Formula  Symmetry  System  Theory  Remark  Result
aluminum  Fm-3m, cubic  complex of substitutional Cu_Al with off-centre S_Al, supercell of 108 sites, pair distance 2.34 Å, ideal sites 2.82 Å apart, no shared host neighbours, S with 4 neighbouring Al  RPBE on rescaled r2SCAN geometries  the same calculation in r2SCAN missed its lab check on indium's pairs in Cu and Ag; takes r2SCAN's k-mesh correction, which is too large for this functional; may include binding to the vacancy beside S; may not be converged with the k-mesh  pair binding energy (positive when binding is favorable) 0.096 eV
copper  Fm-3m, cubic  Ag_Cu-H_i pair, 108-atom host supercell  RPBE on rescaled r2SCAN geometries  not checked against measurements  binding energy (most stable structure identified, positive for attraction and negative for repulsion) 0.012 eV